1. PH<sub>3</sub> adsorbed at the bare (100) facet of TiC, coverage 0.82 per nm², intact: rev-vdW-DF2 (remark: at best metastable, as a reacted form is lower in r2SCAN+rVV10) d<sub>min</sub>(P_ads-Ti_surf) 2.64 Å
2. amorphous indium-gallium oxide (2:1 In:Ga), In atom (bonded to 5 O at 2.04 to 2.23 Å), defect-free, quenched sample 6: r²SCAN (remark: such values missed their lab check, which had only other elements; a learned potential made the glass) ¹¹⁵In C_Q 208 MHz, EFG asymmetry parameter η 0.58
3. an O vacancy holding one H in amorphous In-Sn-Zn oxide (In:Sn:Zn = 4:1:1): HSE06 (relaxed in HSE06) (remark: a learned potential made the glass; not checked against measurements; leaves out levels buried in the valence band; some of its traps are shallow in r2SCAN, and may ionise in a larger cell) standard deviation across sites of the occupied Kohn–Sham defect state energy, in the -1 charge state 0.46 eV
4. AlN, Be at the Al position adjacent to Mg at the Al position, charge -1, spin 1/2, about Cs symmetry, nucleus: Al with 4 N at 1.87 to 1.90 Å, 1.9 Å from the atom with the most spin, mean of 2 alike: DD-PBE0 on HSE06 geometries (remark: the isotropic part lacks core polarization) isotropic hyperfine parameter a for ²⁷Al -25.6 MHz, b(²⁷Al) = (A<sub>∥</sub> − A<sub>iso</sub>)/2 0.81 MHz
5. α-cristobalite SiO<sub>2</sub>(101) surface with 4.9 single silanol groups per nm², band of the O-C stretch of CH3 bonded to O (the 3rd highest in wavenumber of 3 such; one mode per cell) at the reacting site before the step O-Hf(OMe)3* + H2S → O-Hf(OMe)2(SH)* + MeOH (earlier: Hf(OMe)4 monomer binds at O-H and loses OMe as MeOH), 1.6 nm² cell: r2SCAN+rVV10 (remark: not checked against measurements) surface-normal component of the infrared intensity per cell 0.6 km/mol
6. amorphous In-Ga-Zn-O (In:Ga:Zn = 1:1:2), O atom (neighbours Ga at 1.90 Å (which has 4 O), Zn at 2.20 Å (4 O), In at 2.24 Å (6 O), In at 2.25 Å (5 O)), defect-free, quenched sample 7, 1 eV broadening, energy scale calibrated to ZnO's measured peak: LAK with a full core hole on r2SCAN geometries (remark: such values missed their lab check; a learned potential made the glass) O K-edge absorption onset at a cross section of 0.25 Mb 531.99 eV, O K-edge XAS centroid (528–548 eV) 538.17 eV, location of the 1st of 3 maxima in the O K-edge absorption cross-section 533.2 eV, O K-edge absorption peak energy (2nd of 3 peaks) 536.8 eV, O K-edge XANES peak position (peak 3 of 3) 542.2 eV
7. AlAs, Al vacancy adjacent to a H interstitial defect, in its lowest form at each charge: HSE (remark: not checked against measurements) lowest eigenvalue of the elastic dipole tensor in charge state -1, with the Fermi level at the VBM (positive for lattice expansion) -4.2 eV, intermediate principal double-force moment of the defect (elastic dipole, positive = expansive), charge -1, Fermi level at the top of the valence band -0.8 eV, highest elastic dipole principal value for the defect with charge -1, Fermi level at the top of the valence band (expansion positive) 0.7 eV
8. SiH<sub>2</sub>I<sub>2</sub>(ads) → SiH<sub>2</sub>I(ads) + I(ads) on Si-terminated TaSi<sub>2</sub>(10-12), CH<sub>3</sub>O-precovered at 7.9 nm⁻², 1.53 nm² cell: harmonic transition-state theory on optB88-vdW//rev-vdW-DF2 (remark: the same calculation in rev-vdW-DF2 missed its lab check on clean surfaces' barriers; the layer has a lower arrangement that the search missed; the surface itself rearranges; counts from the reactant's rearranged layer; the top may be too high, as its layer is in a higher form than the reactant's; the search may have missed a lower arrangement of the layer; may include a further rebuilding of the surface; the barrier may be far too high, as the top wasn't joined to the reactant; no saddle, as the path falls straight to the products; further bonds break past the saddle) log10 of the reactive uptake coefficient at 300 °C, excluding site blocking by the layer -12.6
9. bare (001)-oriented monoclinic WO<sub>3</sub> surface, ordered monolayer of the carboxylic acid C12H22O2 (R-COOH → RCOO* + H*, R = undec-10-enyl, H* on a surface anion), 1.84 molecules per nm², 1 per cell: r2SCAN+rVV10 on rev-vdW-DF2 geometries (remark: not checked against measurements; protons moved, so the layer isn't quite the equation's product) energy change per molecule on reaction of the gas with the uncoated surface (negative if energy is released) -2.10 eV
10. a 3-atom Zn cluster on bare GaN(10-10), lowest heaped or upright form: r2SCAN+rVV10 minimum Zn-Zn interatomic distance in the cluster 2.49 Å, minimum distance to surface N atoms 2.02 Å, cluster charge by Bader (QTAIM) partitioning 0.63 e, m<sub>s</sub> of the cluster (Hirshfeld, net) 0.0 μB, cluster–support adhesion energy, E<sub>adh</sub> (gas-phase cluster fixed in the adsorbed geometry as reference, positive for binding) 2.95 eV
11. bare Ru(0001), ordered monolayer of the thiol C6HF5S (R-SH → RS* + ½ H2, R = pentafluorophenyl): optB88-vdW on rev-vdW-DF2 geometries (remark: not checked against measurements; a small difference, which magnifies errors; at one density or more, a ring has leant over, and binds through its carbons) reaction energy per additional molecule as coverage goes from 2.65 to 3.17 nm⁻² (negative if favourable) -2.1 eV, reaction energy per additional molecule as coverage goes from 3.17 to 3.97 nm⁻² (negative if favourable) -1.8 eV
12. tetragonal NbAs (I4<sub>1</sub>md), freestanding 0.69 nm thick membrane with (100) surface orientation, made, 4 atomic layers: RPBE on rescaled r2SCAN geometries (remark: functionals differ widely on its moments) maximum atomic magnetic moment 0.06 μB, lowest signed atom-resolved magnetic moment (positive along the largest moment) 0.00 μB, net magnetic moment per 16-atom cell (sum of atomic moments) 0.28 μB
13. gas-phase protolysis MoCp2Cl2 + CH3OH → Mo(CH3O)Cp2Cl + HCl: ωB97X-D3(BJ) length of the newly formed Mo–O bond in the first product 2.01 Å, MBO(Mo–O) for the new bond in the first product 0.84, Hirshfeld charge of Mo in the first product 0.56 e, length of the newly formed H–Cl bond in the second product 1.28 Å, Mayer bond order of the new H-Cl bond in the second product 0.99
14. wurtzite GaN with Zn on 16.7% of the cation sites and Si on 16.7% of the cation sites, (0001) film at -2% biaxial strain, one quasi-random Ga32Zn8Si8N48 cell, lowest unconstrained path found for polarization reversal in 48 formula units: r2SCAN+rVV10 volume per cation site (TS) 21.85 Å3, axial ratio c/a of the saddle-point configuration 1.718, calculated band-gap energy (at the transition state) 1.79 eV
15. reaction Mo((CH3)3CN)2(N(CH3)2)* → Mo((CH3)3CN)(N(CH3)2)* + (CH3)3CN* on Mo/Si-terminated tetragonal MoSi2(110): harmonic transition-state theory on r2SCAN+rVV10//rev-vdW-DF2 (remark: the same calculation in rev-vdW-DF2 missed its lab check on barriers; the saddle has no imaginary mode on a rigid slab) log10 of the forward rate coefficient in s⁻¹ at 200 °C 5.8, log10 of the forward rate coefficient in s⁻¹ at 300 °C 7.0, log10 of the forward rate coefficient in s⁻¹ at 400 °C 7.8, log10 of the reverse rate constant in s⁻¹ at 300 °C, per site at unit coverages -3.1
16. 4H-SiC(000-1) with a full H monolayer on the surface C atoms, after 3.1 nm⁻² of the H have been replaced by I, reaction H(surface) + HI(g) → I(surface) + H2(g), 0.98 nm² cell: rev-vdW-DF2//r2SCAN+rVV10 (remark: r2SCAN+rVV10 missed its lab check on metals; on the hexagonally stacked one of this polytype's two terraces) average ΔE of reaction over the coverage range from zero to the present coverage 0.20 eV, mean energy change of the reaction on going from 1.0 nm⁻² to this coverage 0.21 eV
17. a shorted capacitor of polar (Pca21) Hf0.5Zr0.5O2 (111) between Ru(0001) electrodes, 6 cation planes thick, ordered alloy, hcp Ru strained to fit the film, abrupt single-domain model, polarization counted from cubic fluorite, with W in place of the metal of the electrode's first plane at its top interface, at the top electrode: PBEsol on r2SCAN+rVV10 geometries (remark: the same calculation in r2SCAN+rVV10 missed its lab check; includes any change in the interface's bonding) electron barrier with polarization pointing away from the electrode minus that with it pointing toward the electrode 0.26 eV
18. amorphous indium-gallium oxide (1:5 In:Ga), O atom (bonded to 3 Ga; 3.48 Å from the defect) at an O vacancy holding two H (charge 0; as two H on metals; the missing O was bonded to 3 Ga; nearest metals Ga at 1.9 Å, Ga at 2.0 Å, Ga at 2.1 Å, Ga at 3.7 Å and Ga at 3.9 Å): HSE06 on r2SCAN geometries (remark: such values missed their lab check; a learned potential made the glass) NQCC C_Q for ¹⁷O 5.30 MHz
19. near-interface Sn_In plus F in an a-HfO<sub>2</sub>/a-In<sub>2</sub>O<sub>3</sub> stack, 0.3 Å into the amorphous In2O3 from interface 1: HISS (remark: one site in one model; a metastable level in HSE06; the glass itself may hold the carrier; includes a wider rearrangement of the stack; involves a charge at which the stack's own anions bond to each other; the same calculation in HSE06 missed its lab check) (+2/+1) charge transition level above the VBM of amorphous In<sub>2</sub>O<sub>3</sub> 1.98 eV
20. F at the Cu(111)/TaN(0001) coincidence interface with N-terminated WC-type TaN, substituting on the most open Cu site, one solute atom per 0.66 nm², matched at 4:3 surface cells, rotated by 30°, TaN strained by -0.6% and -0.6%: r²SCAN (remark: not checked against measurements; an idealized interface, with no sites tried inside the TaN) segregation energy relative to a substitutional site in bulk Cu (negative = favorable segregation) 0.12 eV
21. bare Si(001) slab with the (2×1) reconstruction, band of the bend of SiH bonded to three Si (2 modes per cell) at the reacting site after the step SiH2Cl2(g) → SiHCl2* + H* (at the two atoms of one dimer (bare Si and bare Si)), 2.4 nm² cell: GGA-PBEsol (remark: not checked against measurements; the product may have lower forms) surface-normal component of the infrared intensity per cell 0.7 km/mol
22. cubic diamond (C), substitutional Ag impurity, charge +2, spin 1/2, about C3v symmetry, nucleus: C with 4 C at 1.49 to 1.56 Å and 1 Ag at 2.53 Å, 1.49 Å from the atom with the most spin, mean of 3 alike: r2SCAN on HSE06 geometries (remark: in a test radical the isotropic part was over 25% off the all-electron value) A<sub>iso</sub>(¹³C) -19.5 MHz, axial component b of the carbon-13 hyperfine tensor (A∥ = a + 2b) 1.69 MHz
23. bare monoclinic HfO2(-111), C atom (in C6H16NSi; bonded to H, N and 2 C; one of 2 alike) of reacted SiH3(NiPr2) (split into C6H16NSi (on O) and H (on Hf)), coverage 0.76 per nm²: HSE06 ΔSCF on r2SCAN+rVV10 geometries (remark: not checked against measurements; other products may be lower) core-level C 1s binding-energy shift (relative to C bonded to H, N and 2 C in gaseous SiH3(NiPr2)) -0.21 eV
24. β-Si3N4(0001) with 6.0 NH2 and 6.0 NH per nm², reaction Ga-N-H* + TaCl5 → Ga-N-TaCl4* + HCl (next cycle's ligand exchange; following N-H* + GaMe3 → N-GaMe2* + CH4 and then N-GaMe2* + NH3 → N-GaMe(NH2)* + CH4 and then N-GaMe(NH2)* + NH3 → N-Ga(NH2)2* + CH4; the grafted Ga is bonded to one N and one NH2 of the surface), 1.50 nm² cell: r2SCAN+rVV10 E<sub>HOMO</sub> (slab, vs. vacuum, before reaction) -4.49 eV, pre-reaction slab LUMO (vs. vacuum) -0.75 eV, ε<sub>HOMO</sub> of the product slab relative to the vacuum level after removal of any volatile product -6.23 eV, slab LUMO energy relative to vacuum after the reaction step (any gaseous product removed) -3.83 eV
25. the transition state of the gas-phase protolysis Al(C2H5)(CH3O)2 + CH3OH → Al(CH3O)3 + C2H6, singlet path: ωB97X-D3(BJ) breaking Al–C bond length 2.11 Å, bond order (Mayer) of the Al–C bond undergoing cleavage 0.67, breaking H–O bond length 1.19 Å, bond order (Mayer) of the H–O bond undergoing cleavage 0.47, d(Al–O) of the forming bond 1.85 Å, Mayer's bond order for the nascent aluminum-oxygen bond 0.66
26. the gas-phase protolysis MoCp2Cl2 + CH3OH → Mo(CH3O)CpCl2 + CpH: ωB97X-D3(BJ) (remark: spin-contaminated) entropy of activation at 298 K with respect to the free reactants (singlet channel, 1 bar standard state) -176.3 J/(mol K), ΔZPVE from the separated reactants to the singlet TS -11.1 kJ mol⁻¹
27. SiO<sub>2</sub>/4H-SiC (polar faces, model 4), C atom (bonded to 1 H at 1.09 Å and 3 C at 1.63 to 1.65 Å; bonded to the added H; 0.9 Å into the 4H-SiC from the interface at the Si face (0001) of 4H-SiC) at a regular C-C bond with added 2 H (charge +2; 0.1 Å into the 4H-SiC from the interface at the Si face (0001) of 4H-SiC) in a stack: HSE06 ΔSCF (remark: atoms' shifts narrowly missed their lab check; one small model of the interface; a bond of the stack has broken; the named bond stays whole, and another breaks) C 1s core-level shift (CLS) referenced to the same atom in the defect-free cell 0.95 eV
28. α-Al<sub>2</sub>O<sub>3</sub> (R-3c), Hf at the Al position adjacent to Y at the Al position, charge 0, spin 1/2, about C3 symmetry, nucleus: Al with 6 O at 1.82 to 1.99 Å, 2.9 Å from the atom with the most spin, mean of 3 alike: r2SCAN on HSE06 geometries quadrupole coupling constant C<sub>Q</sub>(²⁷Al) 3.64 MHz, net spin within the atom's Voronoi cell 0.002 electrons
29. BaZrO<sub>3</sub>-based perovskite alloy with 1 In on the Zr sublattice and 1 F on the O sublattice per 8 formula units, lowest arrangement found, stress-free, space group Pm, pseudocubic axes a ≤ b ≤ c, single domain at 0 K and fixed strain: r2SCAN+rVV10 with PBEsol's Born charges and ε∞ (remark: not checked against measurements; the cell is polar, so this may be a frozen ferroelectric's response; its symmetry isn't settled) effective dielectric constant along the c axis over a ±1 MV/cm field range 44.1, induced dipole moment per unit volume at 1 MV/cm along +c or −c, whichever is dielectrically stiffer 3.80 μC/cm2, stored energy density at 1 MV/cm along c (stiffer field polarity) 1.88 J/cm³, field-induced polarization at 1 MV/cm along c (softer field polarity) 3.82 μC/cm2, stored energy density at 1 MV/cm along c (softer field polarity) 1.90 J/cm³
30. one Nb atom on suspended single-layer 1T-PtSe<sub>2</sub> with a closest-spaced pair of V_Se, one per face, where it lands, in a periodic sheet of 46 atoms: HSE06+rVV10 on r2SCAN+rVV10 geometries E<sub>HOMO</sub> vs. vacuum level on the side with the atom -5.55 eV, LUMO energy relative to the vacuum level on the atom's side -4.71 eV
31. amorphous indium-gallium oxide (1:2 In:Ga), O atom (bonded to 2 In and 2 Ga; 2.83 Å from the defect) at interstitial H (charge +1; as a hydroxyl; nearest metals In at 2.5 Å, In at 2.5 Å, In at 2.7 Å, Ga at 2.7 Å and Ga at 2.7 Å): HSE06 on r2SCAN geometries (remark: such values missed their lab check; a learned potential made the glass) NQCC C_Q for ¹⁷O 3.10 MHz
32. I-substituted β-Ga<sub>2</sub>O<sub>3</sub> (C2/m, I on O sites, I/(I+O) = 5.56 at.%, 3.2×10²¹ cm⁻³), periodic array of neutral dopants, site beside 3 Ga (1 of them tetrahedral), at the undoped r2SCAN lattice, no spin-orbit coupling: r²SCAN (remark: the same calculation in HSE06 missed its lab check) calculated change in E<sub>g</sub> on adding as many electrons to the undoped host in jellium -0.043 eV, absorption-edge upshift ΔE (undoped host + jellium, same electron concentration n) 1.880 eV, optical effective mass for the same electron doping modelled by a uniform neutralising background instead of dopants 0.591 mₑ, intraband plasma frequency of the pure host at equal electron doping with a homogeneous neutralizing background 2.72 eV